Simulation summary

With DFT-LDA, we obtain for a sheet of monoclinic SnPtSe4 (No. 12) (2-layer stack) an E_vac − E_CBM of 5.10 eV.
With r²SCAN+rVV10, we obtain for rhombohedral CsCrS2 (No. 166) a calculated largest Eg near the Fermi energy of 1.704 eV and a calculated energy gap between occupied and unoccupied states of 1.704 eV.
With DFT (PBE), we obtain for the (010) surface of NiAl3 (Pnma) (11.1 Å film) an electronic DOS in a window of about ±0.2 eV centered on the Fermi energy of 0.363 states/eV per atom.
With DFT (PBEsol), we obtain for the (010) surface of In3Al2P3As2 (Cm) (8.2 Å film) a mean distance to the closest neighbouring atom of 2.425 Å, a slab thickness between the outermost nuclei of 6.920 Å and a minimum atomic pair distance r_min of 2.332 Å.
With DFT (PBEsol), we obtain for orthorhombic SrScSn2Si2(0 1 0) (No. 38) (8.5 Å slab) an electron work function of 3.57 eV.
Calculations on a (010) film of NiSi2P3 (thickness t ≈ 11 Å (ordered-cell indices), As substitution at the outermost P sites) with DFT (PBEsol) yield an electron work function of 5.22 eV.
With PET-OMAD-S (machine-learned potential), we obtain for a neutral vacant Ge site (site 3 of 7) in trigonal PbGe7 (No. 156) (supercell of 32 atoms, under lead-rich conditions) an energy of formation of 0.07 eV.
With DFT (PBE), we obtain for tetragonal La2FeCoSi2 (No. 115) (remark: doubtful: the average over energy may be far from the value at the Fermi level itself, and can even change the other way) an electronic DOS in a window of about ±0.4 eV centered on the Fermi energy of 0.654 states/eV per atom.
With MACE-MPA-0+D3(BJ) (machine-learned potential), we obtain for As at the Se position (5-fold site) in orthorhombic ordered Sb2S1.5Se1.5 (No. 26) (1 out of 12) an energy of substitution of 1.09 eV.
Calculations on a sheet of SnZrS4 with DFT (PBEsol) yield a calculated bandgap energy of 0.21 eV.
With r2SCAN meta-GGA, we obtain for hexagonal NaBeAs (No. 194) a calculated direct band gap of 1.970 eV.
With WC, we obtain for the (100) surface of Ba2Ni5Ge4 (C2/m) (10.8 Å film) (remark: doubtful) an electronic DOS in a window of about ±0.2 eV centered on the Fermi energy of 0.515 states/eV per atom.
With DFT (PBE), we obtain for Sc3InGaN5 (Cm) a mass density of 5.610 g/cm³, a mean distance to the closest neighbouring atom of 2.210 Å, a lattice constant a of 10.60 Å, a length of lattice vector b of 3.193 Å, a unit cell dimension c of 7.779 Å and a lattice angle β of the conventional cell of 118.8 deg.
Calculations on hexagonal TiWN2(11-20) (No. 187) (8.5 Å slab) with DFT (PBE) yield an electronic DOS in a window of about ±0.2 eV centered on the Fermi energy of 0.534 states/eV per atom.
Calculations on D03 FeCo3 with DFT (PBEsol) yield a mass density of 9.005 g/cm³, a mean distance to the closest neighbouring atom of 2.406 Å, a lattice constant a of 5.557 Å, a mean Fe–neighbor distance (8 nearest neighbors) of 2.406 Å and a mean Co–neighbor distance (8 nearest neighbors) of 2.406 Å.
Calculations on monoclinic InGaAl2Sb4 (No. 8) with WC yield a calculated largest Eg near the Fermi energy of 0.377 eV and a calculated energy gap between occupied and unoccupied states of 0.377 eV.
With DFT (PBEsol), we obtain for Bi at the Pb position in rhombohedral ordered PbS0.5Se0.5 (No. 166) (biaxial ε∥ = +1.5% in (0001) ({111} in cubic indices), 1/14 substitution) a lattice constant a of 4.308 Å and an average distance from the dopant site to its 6 nearest neighbors of 2.909 Å.
Calculations on Co at the Ni position in orthorhombic Fe2PtNi (No. 65) (12.5% Co-doped) with DFT (PBE) yield an electronic DOS in a window of about ±0.4 eV centered on the Fermi energy of 0.800 states/eV per atom, an electron spin polarization in an energy window around EF of -48.54 %, a total magnetization of the cell of 53.19 μ_B and a maximum local spin moment of 2.778 μ_B.
With SCC-DFTB (tight binding), we obtain for Ag(0 0 1) (10.4 Å slab) an electronic DOS in a window of about ±0.2 eV centered on the Fermi energy of 0.317 states/eV per atom.
With rev-vdW-DF2, we obtain for a sheet of monoclinic BiSb3Se3Te3 (No. 8) (thickness 1 layer) an E_vac − E_CBM of 4.81 eV.
With r2SCAN meta-GGA, we obtain for the (100) surface of TaNbN2 (Imm2) (4.4 Å film) an electronic DOS in a window of about ±0.2 eV centered on the Fermi energy of 0.814 states/eV per atom.
With PET-OMAD-S (machine-learned potential), we obtain for orthorhombic NbV2Si6 (No. 21) a modulus of rigidity (Hill average) of 128.3 GPa, a Hill-averaged Young's modulus of 308.0 GPa, a Poisson's ratio νH in the Hill approximation of 0.200, a polycrystalline P-wave velocity of 8.191 km/s, a polycrystalline transverse sound velocity of 5.015 km/s and an elastic-constant Debye temperature TD of 698.6 K.
With DFT (PBE), we obtain for AlIn3Sb3N (R3m) a formation enthalpy of 0.04 eV per atom.
With rVV10, we obtain for Fe at the Mo position in orthorhombic WMoSSe3 (No. 31) (1 out of 4) a total magnetization of the cell of 2 μ_B and a maximum local spin moment of 2.004 μ_B.